DFT results

| compound | system | theory | remark | net charge on Si from ground-state IAO population analysis [e] |
|---|---|---|---|---|
| Si3N4/Si(001) | Si atom (bonded to 1 N at 1.62 Å and 2 Si at 2.39 to 2.46 Å; 3.0 Å from the defect's centre; 0.5 Å into the Si from the interface) at a Si vacancy (charge 0; 2.5 Å into the Si from the interface) in a stack | HSE06 | one small model of the interface; atoms move off their sites | 0.62 |
| SiO2 on Si(001) | Si atom (bonded to 1 O at 1.69 Å and 3 Si at 2.35 to 2.36 Å; 1.7 Å from the defect's centre; 0.7 Å into the Si from the interface) at a regular Si-Si bond with added F (charge -1; 0.3 Å into the amorphous SiO2 from the interface) in a stack | HSE06 | one small model of the interface; the passivant doesn't stay bonded at the defect | 0.47 |
| SiO2/4H-SiC(11-20) structure after nitridation | Si atom (bonded to 1 O at 1.61 Å, 2 N at 1.72 to 1.87 Å and 1 C at 1.86 Å; 2.0 Å from the defect's centre; 0.7 Å into the 4H-SiC from the interface) at interstitial H (charge +1; 1.9 Å into the 4H-SiC from the interface) in a stack | HSE06 | one small model of the interface | 1.49 |